Task: estimate the harmonic transition-state theory on r²SCAN+rVV10//rev-vdW-DF2 result for the reaction cyclo[CCH2CH2CHCHCHCH2CH]* → cyclo[CCH2CH2CCHCH2CHCH]* + H* on Ir(100) (remark: the same calculation in rev-vdW-DF2 missed its lab check on barriers).
Answer: log10 of the forward rate constant in s⁻¹ (200 °C) 10.6, log10 of the forward rate constant in s⁻¹ (300 °C) 10.9, log10 of the forward rate constant in s⁻¹ (400 °C) 11.2 and log10 of the backward rate constant in s⁻¹ (300 °C, per site at unit coverages) 4.6

Q: What does harmonic transition-state theory on r²SCAN+rVV10//rev-vdW-DF2 give for the reaction Ru(C2H5)Cp(CO)2* + O* → Ru(CH3CH)Cp(CO)2* + OH* on Ru(10-15) precovered with 5.9 O per nm² (in-plane cell area 1.69 nm²) (remark: the same calculation in rev-vdW-DF2 missed its lab check on clean surfaces' barriers; the layer rearranges into a higher form than its reference, and a lower one may exist; the search may have missed a lower arrangement of the layer; may be too fast, as any rise to the separated fragments isn't counted)?
A: The log10 of the forward rate constant in s⁻¹ (200 °C, per site at unit coverages) is 1.5, the log10 of the forward rate constant in s⁻¹ (300 °C, per site at unit coverages) is 3.5 and the log10 of the forward rate constant in s⁻¹ (400 °C, per site at unit coverages) is 4.9.

Task: estimate the harmonic transition-state theory on optB88-vdW//rev-vdW-DF2 result for CC(O)CHCO* dissociation into OCCHCO* and C* on Rh(100) (remark: the same calculation in rev-vdW-DF2 missed its lab check on barriers).
Answer: log10 of the forward rate constant in s⁻¹ (200 °C) 5.2, log10 of the forward rate constant in s⁻¹ (300 °C) 6.7, log10 of the forward rate constant in s⁻¹ (400 °C) 7.8 and log10 of the backward rate constant in s⁻¹ (300 °C, per site at unit coverages) 1.2

Task: estimate the harmonic transition-state theory on optB88-vdW//rev-vdW-DF2 result for the reaction MoOCl4* + Al* → MoOCl3* + AlCl* on Mo(110) precovered with 14.3 Al per nm² (1.12 nm² cell) (remark: the same calculation in rev-vdW-DF2 missed its lab check on clean surfaces' barriers; it may split as it lands; only an estimate, as no saddle converged; may be too fast, as any rise to the separated fragments isn't counted).
Answer: log10 of the forward rate constant in s⁻¹ (200 °C, per site at unit coverages) 6.0, log10 of the forward rate constant in s⁻¹ (300 °C, per site at unit coverages) 7.3 and log10 of the forward rate constant in s⁻¹ (400 °C, per site at unit coverages) 8.2